Calculated properties

crystal & system & theory & remark & result \\
\hline
β-Si3N4(10-10) surface with 4.5 NH2 and 4.5 NH groups per nm² & C atom (in C5H7O2, which has no bond to the surface; bonded to H and 2 C) of reacted acetylacetone (enol) (split into C5H7O2 (with no bond to the surface) and H (on N)), adsorption density 0.76 nm⁻² & HSE06 ΔSCF on r2SCAN+rVV10 geometries & its lab check passed, but had no case like this; other products may be lower & C 1s BE (vs. E_vac of the adsorbate-free surface, one-point calibration to experiment) 288.06 eV \\
the reaction Al(N(CH3)2)(Cp)* → Al(Cp)* + N(CH3)2* on Al/Cu-terminated η2-CuAl(001) (axes b < c < a) & - & harmonic transition-state theory on r2SCAN+rVV10//rev-vdW-DF2 & the same calculation in rev-vdW-DF2 missed its lab check on barriers; no saddle was found on the path & log10 of the rate constant of the forward reaction in s⁻¹ at 200 °C 5.2; log10 of the rate constant of the forward reaction in s⁻¹ at 300 °C 6.8; log10 of the rate constant of the forward reaction in s⁻¹ at 400 °C 8.0; log10 k_b (s⁻¹ per site, unit coverages) at 300 °C 13.1 \\
the intermediate in the aqueous cleavage of the Ge-O bond of Ge(GeH3)3-OH (a cluster model of germanium) by acid hydrolysis with H3O⁺ & 3 further explicit waters, etchant at 1 mol/L, associative path; at this point: adduct & B3LYP-D4/C-PCM & - & length of the Ge–O bond to the leaving group 2.461 Å \\
decomposition of surface-bound H2 to 2 surface-bound hydrogen atoms on Ru(10-15) already carrying 14.8 H per nm² & cell cross-section 1.35 nm^2 & harmonic transition-state theory on r2SCAN+rVV10//rev-vdW-DF2 & the same calculation in rev-vdW-DF2 missed its lab check on clean surfaces' barriers; an adsorbed state may be short-lived; it may split as it lands; the layer has a lower arrangement that the search missed & log10 of the rate constant of the forward reaction in s⁻¹ at 200 °C 12.9; log10 of the rate constant of the forward reaction in s⁻¹ at 300 °C 12.9; log10 of the rate constant of the forward reaction in s⁻¹ at 400 °C 13.0 \\
4H-SiC & Mg-B pair (Mg_Si–B_Si), both defects at cubic (k) sites of the Si sublattice, net magnetic moment 2 μB when the charge is +1 and 3 μB when it is 0 & DD-r2SCAN & the spin is unsure; a lower electronic state was found; such values missed their lab check & relaxation energy in charge state +1, from the equilibrium geometry of charge state 0 0.43 eV; Huang–Rhys factor for lattice relaxation after the charge-state change 0 → +1, evaluated in charge state +1 9.5; effective phonon energy ħΩ in charge state +1, along the +1/0 configuration coordinate 39 meV; relaxation energy in charge state 0, from the equilibrium geometry of charge state +1 0.77 eV; Huang–Rhys factor for lattice relaxation after the charge-state change +1 → 0, evaluated in charge state 0 13; effective phonon energy ħΩ in charge state 0, along the +1/0 configuration coordinate 56 meV \\
m-ZrO2 & Ta-Ge pair (Ta_Zr–Ge_Zr), defect charge of +1 & r²SCAN & - & net Bader charge of one oxygen atom located 1.0 Å from the centre of the defect -1.28 e; net Bader charge of one oxygen atom located 1.7 Å from the centre of the defect -1.25 e; net Bader charge of one oxygen atom located 2.4 Å from the centre of the defect -1.32 e; net Bader charge of one oxygen atom located 2.5 Å from the centre of the defect -1.25 e; net Bader charge of one oxygen atom located 2.6 Å from the centre of the defect -1.33 e; net Bader charge of one oxygen atom located 2.9 Å from the centre of the defect -1.34 e \\
amorphous InGaZnO4 of low density (5.53 g/cm³) & O atom (neighbours Ga at 1.83 Å (which has 5 O), Zn at 1.90 Å (4 O), Zn at 1.91 Å (4 O)), defect-free, quenched sample 7, 1 eV broadening, energy scale calibrated to ZnO's measured peak & r2SCAN with a full core hole & not checked against measurements; a learned potential made the glass & maximum cross-section σ_max of the 1st of 3 O K-edge absorption peaks 1.09 Mb; oxygen K-edge photoabsorption cross section at peak 2 of 3 0.88 Mb; σ_peak (O K-edge XAS, peak 3 of 3) 0.61 Mb \\
hydroxylated m-HfO2(001) slab carrying 7.6 bridging OH groups per square nanometre & reaction O-H* + AlEt3 → O-AlEt2* + C2H6 (first ligand exchange), slab area 1.06 nm² per cell & r2SCAN+rVV10 & not checked against measurements & adsorption energy E_ads of the reactant (negative = exothermic) -2.03 eV; energy of the separated products relative to the separated reactants -2.44 eV; reaction energy ΔE at the best site sampled, with reactants and products at infinite separation -3.47 eV; net energy change for adsorption plus surface reaction, starting from separated reactants and excluding product desorption -2.70 eV; desorption energy of the gas-phase product 0.26 eV \\
monoclinic (P21/c) HfO2 with Y on 12.5% of the cation sites and compensating vacancies on 3.12% of the O sites, with the dopants filling adjacent cation planes in turn, normal to the polar phase's b axis & stress-free, Hf28Y4O62 cell & GGA-PBEsol & - & ⟨ε^S⟩, static relative permittivity 18.0; minimum principal value of the static relative permittivity tensor at fixed strain 15.5; middle principal static relative permittivity at fixed strain 18.9; maximum principal value of the clamped static dielectric tensor (constant strain) 19.6 \\
hydroxylated anatase TiO2(001), with 4.7 terminal OH per nm² & surface Ti atom (bonded to 5 O, and to N of the adsorbate; 1.6 Å below the adsorbate-free surface's top heavy atom) beside intact adsorbed 1,2,4-triazole, coverage 0.78 per nm² & PBEsol ΔSCF on r2SCAN+rVV10 geometries & the real surface's full reconstruction is left out; its calibration, in a metal, may not carry over; less sure for a transition metal in a compound & Ti 2p3/2 BE (vs. E_vac of the adsorbate-free surface, one-point calibration to experiment) 463.09 eV \\
the aqueous oxidation of the Si-Si bond of SiF3-Si(GeH3)3 (a cluster model of SiGe) by peracetic acid & 3 further explicit waters, etchant at 1 mol/L, multistep oxidation & B3LYP-D4/C-PCM & this method missed its lab check & Gibbs energy change at 25 °C on going from the structure at the foot of the ωB97M-V barrier to the one at its top 33.4 kJ/mol \\
gaseous Hf(NMe2)2 & name: bis(dimethylamido)hafnium & binary-encounter-Bethe (BEB) theory on G0W0 levels//ωB97X-D3(BJ) & not checked against measurements & total electron impact ionisation cross-section at 8 eV 1.40 Å²; total electron impact ionisation cross-section at 10 eV 2.98 Å²; total electron impact ionisation cross-section at 12 eV 4.58 Å²; total electron impact ionisation cross-section at 15 eV 7.14 Å²; total electron impact ionisation cross-section at 20 eV 12.1 Å²; total electron impact ionisation cross-section at 30 eV 18.6 Å² \\
β-ZrF4 (100) surface & ligand transfer F* + SiHCl(CH3)2 → Cl* + SiHF(CH3)2, which hands Cl to a top Zr atom (originally bonded to 6 F), 1.54 nm^2 surface supercell & ωB97M-V//r2SCAN+rVV10 & r2SCAN+rVV10 missed its lab check on barriers; a more strongly bound state lies off this path & largest cumulative energy rise from any state to a later one on the reaction and desorption pathway 0.90 eV \\
freestanding ZnO thin film with (0001) orientation and 7 cation layers derived from the wurtzite structure (P63mc) & 2×2 slab, 2 OH⁻ on the positive face and 2 H⁺ on the negative face, 1 Be on the Zn sublattice per 36 Å² cell, in the outermost cation layer next to the H⁺-covered face & r2SCAN+rVV10 & this method missed its lab check & Be segregation energy from the middle of the slab, negative values favourable -0.350 eV per Be \\
Ga2O3 in the amorphous state & O atom (bonded to 3 Ga at 1.86 to 1.90 Å) (the 2nd highest in coupling of 4 such), quenched sample no. 7, free of defects & LAK on r2SCAN geometries & such values missed their lab check; a learned potential made the glass & ¹⁷O NMR quadrupolar coupling parameter C_Q 5.67 MHz \\
the reaction CCHCO* → CCHC* + O* on Ir(100) & - & rev-vdW-DF2 & - & transition-state C–O bond length for the bond being broken 2.06 Å; absolute value of the transition-state imaginary frequency, frozen slab 332 1/cm; Q_ads^TS (Bader, net) -1.10 e; ZPE correction to E_a,fwd -0.05 eV \\
monolayer phosphorene (free-standing) containing Pt_P & - & r2SCAN+rVV10 & depends on the cell's size; the same atoms are lower as another defect; not checked against measurements & formation energy when neutral (from fcc Pt and black P) 0.86 eV; neutral formation energy with μ_P from the monolayer itself and the rest from the elements 0.95 eV \\
sapphire (Al2O3) & Si-C pair (Si_Al–C_O), charge 0, spin 1/2, about C1 symmetry, nucleus: Al with 5 O at 1.88 to 2.02 Å and 1 C at 1.92 Å, 1.92 Å from the atom with the most spin & HSE & - & ²⁷Al quadrupolar coupling constant -13.1 MHz; electric field gradient asymmetry parameter 0.19; site spin magnetisation (Voronoi-cell integration) 0.013 electrons; N_s↑ − N_s↓ in the atom's PAW sphere -0.002 electrons; d-projected spin magnetization within the atom's PAW sphere 0.004 electrons \\
HF2⁻ attack cleaving the Si–O bond of Si(CH3)2–O in the cyclic cluster Si(CH3)2O(SiH2O) modelling a low-k organosilicate, in aqueous solution & 3 added explicit waters, c(etchant) = 1 mol/L, along the associative path & B3LYP-D4/C-PCM & this method missed its lab check & Gibbs energy change at 25 °C on going from the structure at the foot of the ωB97M-V barrier to the one at its top 35.4 kJ/mol \\
bromine-passivated Ge(100)-2×1 surface with one bromine atom on each dimer atom & etch step (*Ge)2(*GeBr)GeBr + MeOH(g) → (*Ge)2(*GeBr)Ge(OCH3) + HBr(g) (MeOH replacing Br), supercell cross-section 1.28 nm² & HSE06-D3(BJ)//r2SCAN+rVV10 & r2SCAN+rVV10 missed its lab check on barriers; the saddle may be that of another motion & energy barrier from the adsorbed reactants to the transition state 1.11 eV; transition-state energy relative to the separated reactants 0.89 eV; reverse barrier height measured from the adsorbed product state 0.36 eV; max(E_later − E_earlier) over all pairs of states on the reaction pathway, desorption included 1.11 eV \\
gas-phase reaction [MgMe2]2 → 2 MgMe2 & - & ωB97M-V//PBE0-D3(BJ) & not checked against measurements & ΔG_r at 500 K and 1 bar 30 kJ/mol; ΔG_r at 700 K and 1 bar 2 kJ/mol \\
gas-phase addition Mo((CH3)3CN)2Cl2 + Si2H6 → Mo(SiH3NC(CH3)3)((CH3)3CN)(SiH3)Cl2 & - & ωB97X-D3(BJ) & - & 298 K reaction entropy at 1 bar -185.4 J/(mol K); ΔZPE of reaction 12.3 kJ/mol \\
the reactant complex of the gas-phase ligand exchange AlF3 + BBr3 → AlBrF2 + BBr2F & singlet & ωB97X-D3(BJ) & - & length of the Al–F bond that is cleaved in the reaction 1.65 Å; Mayer bond order of the reaction's scissile Al–F bond 1.08; length of the B–Br bond that is cleaved in the reaction 1.94 Å; Mayer bond order of the reaction's scissile B–Br bond 1.16; d(Al–Br) for the bond formed by the reaction 2.58 Å; bond order (Mayer) of the Al–Br bond formed on going from reactants to products 0.41 \\
OH-terminated α-quartz SiO2(0001) (geminal silanols, 9.7 OH/nm²) & etch step (*O)SiCl3 + HCl(g) → *OH + SiCl4(g) (HCl breaking the last Si-O back bond; once the site has reacted with 1 HCl), supercell cross-section 1.44 nm² & r2SCAN+rVV10 & - & calculated thin-slab bandgap (before the etch step, surface states included) 6.32 eV; calculated thin-slab band gap including surface states at the transition state 5.11 eV; calculated gap between the highest occupied and lowest unoccupied levels of the thin slab, surface states included, after the step and loss of any gaseous product 6.24 eV \\
the aqueous conversion of [Sc(C2O4)2(H2O)3]⁻ (pentagonal bipyramidal, singlet, ligand bound by 4 carboxyl O) to [Sc(C2O4)2(H2O)2]⁻ (octahedral, singlet, ligand bound by 4 carboxyl O) & balanced by liquid water; ligand, in any protonation state: oxalate & PBE0-D3(BJ)/SMD//B3LYP-D4 with no outer waters & not checked against measurements & standard Gibbs energy change at 25 °C -4.3 kJ/mol \\
interstitial H in amorphous In2O3 (in cells of 150 atoms) & 150-atom cell, configuration 3 & HSE & a learned potential made the glass; the activation energy is too high, to judge by measurements on In-Ga-Zn oxides & long-range migration barrier from the lowest-energy site, charge state +1 1.27 eV \\
zinc-blende Si0.5Ge0.5 & substitutional Zn impurity at the Si site, an ordered alloy, charge 0, spin 1, about C3v symmetry, nucleus: Ge with 3 Si at 2.37 to 2.40 Å and 1 Zn at 2.46 Å, with the most spin, mean of 3 alike & PBEsol on HSE06 geometries & probably depends on the cell's size & site spin magnetisation (Voronoi-cell integration) 0.104 electrons \\
interstitial O in amorphous In-Ga-Zn oxide (In:Ga:Zn = 4:2:3) & at a site where it rests at charge 0 as a peroxide ion, with O bonded to Zn at 1.91 Å, In at 2.18 Å, and O bonded to In at 2.22 Å, In at 2.28 Å, In at 2.31 Å, Fermi level at the conduction band minimum, against ½O2 & r²SCAN & a learned potential made the glass; not checked against measurements, and a related check on crystals missed; a single hole may be bound too weakly; one site in one model; a lower form of another sort isn't counted; the holes would rather be in the valence band & ΔE_f (charge -1) 0.05 eV \\
N on O's site near the interface of amorphous HfO2 on amorphous In3GaZn2O8 & 6.4 Å into the amorphous In3GaZn2O8 from interface 1, at a site bonded to 1 Ga + 2 In + 1 Zn & TASK & one site in one model; includes a wider rearrangement of the stack; the same calculation in HSE06 missed its lab check & disproportionation energy U_eff for 2 D^q → D^(q+1) + D^(q−1), q = +2 0.86 eV; disproportionation energy U_eff for 2 D^q → D^(q+1) + D^(q−1), q = +1 -1.40 eV; disproportionation energy U_eff for 2 D^q → D^(q+1) + D^(q−1), q = 0 0.77 eV \\
TiSi2O6 in the amorphous state & one Kr atom, static geometry at the minimum-energy site of one simulation cell, centre 3.24 Å from the closest atom of the guest-free glass, closest contact Kr···O = 3.35 Å & r2SCAN+rVV10 & a learned potential made the glass; bonds of the glass change & krypton partial charge from Bader analysis 0.01 e; largest atomic displacement u_max (glass atoms only) 0.72 Å; glass deformation energy E_def 0.02 eV \\
gaseous SnCl2(thf) & name: dichloro(tetrahydrofuran)tin & binary-encounter-Bethe (BEB) theory on G0W0 levels//ωB97X-D3(BJ) & not checked against measurements & position of the maximum in the electron ionisation cross-section 69 eV \\
BCl2⁻ formation by DEA to gaseous BCl2(acac), with acac as the neutral co-fragment & acac: acetylacetonato & CCSD(T)//ωB97X-D3(BJ) & not checked against measurements & thermodynamic threshold (T = 0 K) 4.31 eV \\